With r2SCAN+rVV10, we obtain for a short-circuited Ru(0001)/Hf0.5Zr0.5O2(111)/Ru(0001) capacitor with a polar Pca2_1 film (6 cation planes thick, ordered alloy, hcp Ru strained to fit the film, abrupt single-domain model, polarization counted from cubic fluorite, with La in place of all the outermost cations and 1/2 O removed for each outermost cation at its top interface, polarized toward the top interface, at the interface that the polarization points away from) (remark: not checked against measurements) a 2D density of Hf(film)···Ru(electrode) close contacts of 15.5 per nm², a shortest distance from a film hafnium atom to an electrode ruthenium atom of 3.00 Å and a mean contact distance d(Hf_film–Ru_electrode) of 3.43 Å.
With r2SCAN+rVV10, we obtain for a shorted HfO2 FeCAP (Pca21 phase, (001) orientation) with RuAl(110) on both sides (8 cation planes thick, CsCl-type RuAl strained to fit the film, abrupt single-domain model, polarization counted from cubic fluorite, at the interface that the polarization points away from) (remark: not checked against measurements) a 2D density of Hf(film)···Ru(electrode) close contacts of 11.5 per nm², a shortest distance from a film hafnium atom to an electrode ruthenium atom of 2.67 Å, a mean contact distance d(Hf_film–Ru_electrode) of 3.24 Å, a 2D density of Hf(film)···Al(electrode) close contacts of 7.6 per nm², a shortest distance from a film hafnium atom to an electrode aluminum atom of 2.89 Å and a mean contact distance d(Hf_film–Al_electrode) of 3.17 Å.